{"formula": "MgZnO2 (Pmc21) with Sb on 6.25% of the Mg sites (1.3×10²¹ cm⁻³)", "case": "ordered alloy, periodic array of neutral dopants, at the undoped r2SCAN lattice, site symmetry m, no spin-orbit coupling", "xc": "r²SCAN", "remark": "not checked against measurements; another form is close in energy, and other methods may prefer it", "Sb p level centre in the conduction band, measured from the valence-band maximum [eV]": 4.60, "bottom of the Sb p level in the conduction band (above the valence band edge) [eV]": 4.05, "maximum energy of the Sb p level in the conduction band, relative to the valence band maximum [eV]": 5.44, "filling of the conduction-band Sb p level [%]": 0.0, "share on Sb of the Sb p level in the conduction band [%]": 33}